DFT results

BaAu2P4 (space group Fddd) was studied in AMSET without the carriers' screening of phonons (r²SCAN's bands fitted to HSE06's, with spin-orbit coupling), where its maximum p-type power factor along the best axis at 600 K from AMSET equals 47.3 μW/(cm K²), its AMSET-predicted p-type electrical conductivity at a carrier density of 10¹⁹ cm⁻³ and T = 600 K equals 60 S/cm and its AMSET carrier mobility at a p-type doping level of 10¹⁹ cm⁻³ and T = 600 K equals 37 cm2/V·s.